{"formula": "tetragonal NaLi3Te2", "sg": "#115", "xc": "PBEsol+D3", "theoretical bandgap energy [eV]": 2.9}
{"formula": "hexagonal MoTaC2", "sg": "#194", "xc": "DFT-HSE06", "theoretical bandgap energy [eV]": 0.0}
{"formula": "trigonal SrRuTeO6", "sg": "#149", "case": "under uniaxial strain of -2.4% in the [0001] direction, other dimensions fixed", "xc": "DFT-HSE06", "theoretical bandgap energy [eV]": 1.9}
{"formula": "orthorhombic NbCuNi6", "sg": "#65", "case": "(001) biaxial strain, ε∥ = -3%, ε⊥ = 0", "xc": "HSE12", "theoretical bandgap energy [eV]": 0.0}